First-principles data

| crystal | case | functional | remark | ionization energy [eV] |
|---|---|---|---|---|
| ordered Ge<sub>0.5</sub>Sn<sub>0.5</sub>Se<sub>2</sub> | 2D slab | revPBE | - | 5.6 |
| HfSnS4 | sheet | HSEsol | - | 7.3 |
| Bi<sub>2</sub>MnS<sub>4</sub> | 2D slab | DFT-PBEsol | - | 5.5 |
| gallium telluride | 2D slab, using the GaSe cell parameters | DFT-HSE06 | - | 4.8 |
| Hf<sub>2</sub>S<sub>2</sub>Se<sub>4</sub>Zr | 2D slab, in-plane uniaxial ε = +1.5%, ⊥ shortest lattice translation | DFT-r2SCAN | doubtful | 6.1 |
| In5GaSe6 | sheet, +3% biaxial strain in its plane | DFT-PBEsol | - | 5.8 |
| Ga2SeS | sheet, -0.5% biaxial strain in its plane | HSE06@PBE | doubtful | 6.6 |
| BiSbSe<sub>3</sub> | 2D slab, +2% equibiaxial in-plane strain | DFT-r2SCAN | doubtful | 6.0 |
| P | sheet | vdW-DF-cx | - | 5.0 |
| Bi<sub>2</sub>SnTe<sub>4</sub> | 2D slab | DFT-PBE | - | 4.4 |
| ordered HfPtSe<sub>1.5</sub>S<sub>2.5</sub> | 2D slab, +1.5% equibiaxial in-plane strain | HSE06@PBE | - | 6.3 |
| ordered W<sub>0.25</sub>Mo<sub>0.75</sub>S<sub>0.25</sub>Se<sub>1.75</sub> | 2D slab, -2% equibiaxial in-plane strain | DFT-r2SCAN | doubtful | 5.5 |
| germanium phosphide | 2D slab | PW91 | - | 5.6 |
| Ge4Te3Se | sheet | HSEsol | - | 4.6 |
| BiNbS<sub>2</sub>Se<sub>2</sub> | 2D slab, +3% equibiaxial in-plane strain | DFT-PBEsol | doubtful | 5.7 |
| gallium selenide | 2D slab, +1% equibiaxial in-plane strain | HSE06@PBE | - | 6.3 |
| cadmium chloride | 2D slab, in-plane uniaxial ε = +2%, ⊥ shortest lattice translation | DFT-PBEsol | - | 7.9 |
| STeTi | 2D slab, +1% uniaxial strain along the shortest lattice vector | BLYP | doubtful | 4.7 |
| molybdenum trioxide | 2D slab, +0.75% equibiaxial in-plane strain | DFT-PBE | - | 8.5 |
| SSeZr | 2D slab | WC | doubtful | 5.7 |
| HfZrTiSe6 | sheet, +0.75% biaxial strain in its plane | RPBE | - | 5.4 |
| Bi<sub>2</sub>GeTe<sub>4</sub> | 2D slab | DFT-PBEsol | doubtful | 4.7 |
| lead(II) oxide | 2D slab, +0.75% equibiaxial in-plane strain | r2SCAN+rVV10+SOC | - | 5.0 |
| HfSe<sub>6</sub>Zr<sub>2</sub> | 2D slab | DFT-r2SCAN | - | 6.0 |